At the PBEsol level, the bismuth manganese aluminum oxide Bi2MnAlO6 [#146] (remark: doubtful: the cell and its end members may not have kept one structure) shows a mixing enthalpy with respect to R3c BiAlO3 and R3c BiMnO3 of 46.71 meV/atom.